formula & case & method & remark & transition-state Si-Cl distance, shorter of the two bonds made [Å] & Si-Cl distance at the TS (longer of the two bonds formed) [Å] & scissile Cl–Cl bond length in the transition-state geometry [Å] & scissile Si–Si bond length in the transition-state geometry [Å] \\
\hline
(2×1)-reconstructed Si0.5Ge0.5(100) surface with each dimer atom terminated by one chlorine atom & etch step (*Si)2SiCl2 + Cl2(g) → (*Si)SiCl3 + *SiCl (Cl2 breaking the Si-Si back bond; once the site has reacted with 1 Cl2), scission of the 2.33 Å bond at the Si center initially coordinated by Cl (2.04 Å), Cl (2.06 Å), Si (2.33 Å) and Si (2.33 Å), 1.22 nm² cell & r²SCAN+rVV10 & includes the strain of a crowded layer; one random arrangement of the alloy & 2.80 & 4.03 & 2.15 & 2.56 \\